monoclinic CuAlSTe in Cc, +1% biaxial strain in the (001) plane by DFT (PBEsol) (remark: doubtful) -> orientationally averaged electronic relative permittivity ε$_r$,∞ 8.835, mean long-wavelength refractive index 2.972
monoclinic LaGaOSeS in P2$_1$/m by r2SCAN+D3(BJ)-ATM -> orientationally averaged electronic relative permittivity ε$_r$,∞ 6.779, mean long-wavelength refractive index 2.604
trigonal RbScGeBr$_6$ in P312 by r2SCAN meta-GGA -> orientationally averaged electronic relative permittivity ε$_r$,∞ 3.477, mean long-wavelength refractive index 1.865, double refraction (n$_e$ − n$_o$) -0.280
rhombohedral FrBiCl$_6$ in R$\bar{3}$ by SOGGA (remark: doubtful) -> orientationally averaged electronic relative permittivity ε$_r$,∞ 3.889, mean long-wavelength refractive index 1.972
ScInN2 in Amm2 by DFT (PBEsol) (remark: doubtful) -> orientationally averaged electronic relative permittivity ε$_r$,∞ 9.953, Tr(κ$_L$)/3 at 300 K 11.39 W/(m K), average κ$_L$ at 300 K (isotopically pure) 11.40 W/(m K), mean long-wavelength refractive index 3.155
rhombohedral BeCdZn$_2$Se$_4$ in R3m, on the lattice of BeCdZn2S4 by DFT (PBEsol) -> orientationally averaged electronic relative permittivity ε$_r$,∞ 7.198, mean long-wavelength refractive index 2.683, double refraction (n$_e$ − n$_o$) 0.061
rhombohedral K$_2$CdSnCl$_6$ in R$\bar{3}$ by DFT (PBEsol) -> orientationally averaged electronic relative permittivity ε$_r$,∞ 3.722, mean long-wavelength refractive index 1.929
orthorhombic Ba$_3$SeTe$_2$ in Immm by DFT (PBEsol) -> orientationally averaged electronic relative permittivity ε$_r$,∞ 6.044, mean long-wavelength refractive index 2.458